Computed values

r2SCAN run on Sr2Ni6B (space group Fm-3m) finished: volume per atom = 13.9 Å^3/atom
r²SCAN+rVV10 run on Sn5TeS4 (space group C2/m) finished: volume per atom = 25.6 Å^3/atom